Calculated properties

| formula | space group | case | functional | result |
|---|---|---|---|---|
| NiIn3 | P42/mnm | (100) surface, 16.9 Å film | DFT (PBEsol) | DOS within ~0.2 eV of EF 0.492 states/eV per atom |
| NiCu(001) | No. 12 | 11.5 Å film | DFT (r2SCAN) | DOS within ~0.2 eV of EF 0.956 states/eV per atom; spin polarization near EF -62.59 %; maximum atom-resolved spin moment 0.571 μ_B |
| Pd2AuCu2 | - | (001) film, about 9 Å thick ({110} on the underlying tetragonal axes), with Zn for the outermost Pd | HSEsol | DOS within ~0.2 eV of EF 0.292 states/eV per atom |
| CoNbGe2(100) | No. 129 | 9.2 Å film | vdW-DF3-opt2 | DOS within ~0.2 eV of EF 0.633 states/eV per atom |